Computed values

DFT (r2SCAN) predicts that WSi2 [I4/mmm] (C11b structure, under a constant hydrostatic tension of 2 GPa, in shear on (110) along [1-11], other stresses relaxed, stress and strain counted from the hydrostatic state) has a separation of the tungsten–silicon neighbours most extended by the load when sheared to 0% strain of 2.617 Å, a separation of the tungsten–silicon neighbours most extended by the load when sheared to 1.4% strain of 2.629 Å, a separation of the tungsten–silicon neighbours most extended by the load when sheared to 3.5% strain of 2.649 Å, a separation of the tungsten–silicon neighbours most extended by the load when sheared to 7% strain of 2.685 Å, a separation of the tungsten–silicon neighbours most extended by the load when sheared to 10.5% strain of 2.728 Å and a separation of the tungsten–silicon neighbours most extended by the load when sheared to 14% strain of 2.778 Å.